First-principles data

According to PBEsol on HSE06 geometries, N on O's site next to Zr on Hf's site in monoclinic HfO2 [P21/c] (charge +2, spin 1/2, on the O site with 3 Hf at a mean 2.08 Å, about C1 symmetry, nucleus: O with 3 Hf at 2.05 to 2.11 Å, 2.69 Å from the atom with the most spin) has an isotropic part of the ¹⁷O hyperfine tensor of -8.18 MHz, an axial component of the ¹⁷O hyperfine tensor, (A∥ − A_iso)/2 of -6.67 MHz, a CQ(¹⁷O) of -0.74 MHz and an integrated spin magnetization in the atom's Voronoi volume of 0.041 electrons.